[r2SCAN+rVV10] ILaMn (space group #164): maximum magnetic moment on an individual atom = 3.60 μB, μ_0M_s = 0.00 T, magnitude of the spin polarization at the Fermi level = 0.0 %, energy of the lowest non-ferromagnetic order relative to the ferromagnetic state = -307 meV per magnetic atom
[r2SCAN+rVV10 with independent particles and HSE06's gap] Na2Pd4Pt3S8 (space group #71), gap: HSE06, wavelength: 2000, thickness: 500: high-frequency dielectric constant ε_∞ in the independent-particle approximation = 10.56
[PBE] B2Co3Ta (space group #166): average volume per atom = 9.8 Å3/atom
[r2SCAN+U] VOF (space group P41212): magnetization M = 0.67 μ_B/atom
[r2SCAN] BiNaO6Ti2 (space group #26): magnetization M = 0.00 μ_B/atom
[r2SCAN+D4] Cl2N2S3 (space group #4): D_calc = 2.16 g/cm³, energy relative to competing phases = 330 meV per atom
[r2SCAN+rVV10] Tl3Ag(SeO3)2 (space group P-3m1): heat of formation = -0.80 eV atom⁻¹
[r2SCAN+rVV10] AsKNi (space group #129): average volume per atom = 21.3 Å3/atom
[r2SCAN] SrCaMnSb2 (space group Cc): theoretical band gap E_g = 0.80 eV
[r2SCAN+U+rVV10] Cl4Fe2O (space group #12): magnetization M = 0.00 μ_B/atom
[r2SCAN] LiLuPb (space group #62): heat of formation = -0.57 eV atom⁻¹
[PBE] Li5AgO3 (space group R-3m): average volume per atom = 10.1 Å3/atom
[r2SCAN] AsErOZn (space group #129): D_calc = 8.01 g/cm³, energy relative to competing phases = -15 meV per atom
[r2SCAN+U] MnO3Pb (space group #62): average volume per atom = 13.2 Å3/atom
[PBEsol] ZrAgZn (space group P63/mmc): D_calc = 8.57 g/cm³, D(E_F) = 0.47 per eV per atom
[HSEsol] GeN2Na2 (space group #72): heat of formation = -0.20 eV atom⁻¹
[r2SCAN] Br2CsFFe (space group #139): maximum magnetic moment on an individual atom = 3.36 μB, μ_0M_s = 0.00 T, energy of the lowest non-ferromagnetic order relative to the ferromagnetic state = -1 meV per magnetic atom
[r2SCAN] Hg2Sr3Tl (space group #123): heat of formation = -0.56 eV atom⁻¹
[r2SCAN] N2Re (space group #14): relative mass taken up as O2 in the first step = 14.9 %
[r2SCAN] Pd2ScSi2 (space group #139): D_calc = 6.52 g/cm³, energy relative to competing phases = -4 meV per atom, E_coh per atom = 5.16 eV atom⁻¹, D(E_F) = 0.51 per eV per atom
[HSEsol] BrCl3Zr2 (space group #62): magnetization M = 0.00 μ_B/atom
[HSEsol] Cs2SrCl4 (space group I4/mmm): theoretical smallest direct band-gap energy E_g,dir = 6.23 eV, D_calc = 3.07 g/cm³, energy relative to competing phases = 20 meV per atom
[r2SCAN+rVV10] Ta8TeTi (space group #129): D_calc = 14.37 g/cm³, energy relative to competing phases = 34 meV per atom, E_coh per atom = 7.55 eV atom⁻¹, D(E_F) = 1.06 per eV per atom
[r2SCAN+rVV10] BaPtSi3 (space group I4mm): heat of formation = -0.66 eV atom⁻¹
[HSE06] Mo2PbS6Sn (space group #3): theoretical smallest direct band-gap energy E_g,dir = 0.89 eV
[PBE] Sc13Fe2Sb3 (space group P-6): heat of formation = -0.40 eV atom⁻¹
[r2SCAN] Mg2PrZn4 (space group #139) (remark: 4f moments left out): magnetization M = 0.00 μ_B/atom
[r2SCAN] Ni2MnNbO6 (space group P1): heat of formation = -1.98 eV atom⁻¹
[PBE] anyuiite (AuPb2): magnetization M = 0.00 μ_B/atom
[r2SCAN] beta-FeNaO2: D_calc = 3.42 g/cm³, energy relative to competing phases = -58 meV per atom, E_coh per atom = 4.65 eV atom⁻¹ [measured: density = 3.36 g/cm³ (β, orthorhombic, calculated from X-ray cell)]
[r2SCAN] BaNi2MnO6 (space group P312): theoretical smallest direct band-gap energy E_g,dir = 1.07 eV
[r2SCAN] FeGaLu (space group #40): maximum magnetic moment on an individual atom = 2.55 μB, μ_0M_s = 0.00 T, magnitude of the spin polarization at the Fermi level = 0.0 %, energy of the lowest non-ferromagnetic order relative to the ferromagnetic state = -4 meV per magnetic atom